Q: What does r²SCAN give for ordered Hf0.5Zr1.5C (space group R-3m) (ISPIN = 1)?
A: The formation energy per atom is -0.7 eV atom⁻¹.

Task: estimate the r2SCAN+U result for LaRu3V2O14 (space group C2).
Answer: formation energy per atom -1.9 eV atom⁻¹

Q: What does r2SCAN+U+rVV10 give for FeBr2 (space group Pnnm)?
A: The formation energy per atom is -0.8 eV atom⁻¹.
Experimentally, FeBr2 (P-3m1) has a formation enthalpy of -60.02 kcal/mol (298 K).

Task: estimate the r²SCAN result for Ti2CuSn (space group Cmmm).
Answer: formation energy per atom -0.2 eV atom⁻¹

Q: What does r²SCAN give for LaY2AlO6 (space group Cmc21)?
A: The formation energy per atom is -3.7 eV atom⁻¹.

Q: What does r2SCAN+rVV10 give for Sb2SiS5 (space group P-1)?
A: The formation energy per atom is -0.4 eV atom⁻¹.

Q: What does r²SCAN give for Sr2YBiSe5 (space group Pnma)?
A: The formation energy per atom is -1.8 eV atom⁻¹.

Task: estimate the r2SCAN+rVV10 result for FeTa2Te6 (space group C2/m) (ISPIN = 1).
Answer: formation energy per atom -0.2 eV atom⁻¹